Calculated properties

| formula | space group | system | functional | result |
|---|---|---|---|---|
| As1 Au1 Ca1 | #186 | - | SevenNet-l3i5 (machine-learned potential) | formation energy per atom -0.88 eV/atom |
| Al1 Mo2 Rh1 Ru4 | #166 | - | HSE06 | formation energy per atom -0.23 eV/atom |
| zinc blende InP | - | +5.4% shear strain between [001] and [110] | Vashishta (force field) | lowest Γ-point phonon frequency excluding acoustic modes (imaginary reported as negative) 312.5 1/cm |
| Ba2 Hg1 Ni1 | #160 | on the lattice of Ba2NiZn | PBEsol | electronic DOS in a window of about ±0.2 eV centered on the Fermi energy 0.837 states/eV per atom; average electron speed at the Fermi level 2.973 10⁵ m/s |